Computed values

| formula | case | method | remark | result |
|---|---|---|---|---|
| the reaction AlFI3* → AlI3* + F* on Al-terminated Al3Ti(110) | - | rev-vdW-DF2 | this method puts whole depositions too far uphill | ΔE of reaction with adsorbates at infinite separation -0.50 eV |
| amorphous Al$_2$O$_3$ surface with an OH density of 7.2 nm⁻² | reaction acetone → acetone* (bound by its C and its O), 1.11 nm² surface unit cell | ωB97M-V//r²SCAN+rVV10 | not checked against measurements; one patch of a glass that a learned potential made; the slab has a lower form | reaction energy to the adsorbed products relative to the separated reactants (annealed surface) -0.83 eV |
| cyclo[CCCH(O)CHCH](ads) → CCHCHCH(C)O(ads) on Ir(211) | - | r²SCAN+rVV10//rev-vdW-DF2 | not checked against measurements | ΔE of reaction with adsorbates at infinite separation -0.75 eV |
| dissociation of adsorbed CCCCC into adsorbed CCC and C2 on the Si-terminated NbSi$_2$(10$\bar{1}$2) surface | - | optB88-vdW//rev-vdW-DF2 | not checked against measurements; the surface itself rearranges | ΔE of reaction with adsorbates at infinite separation -0.35 eV |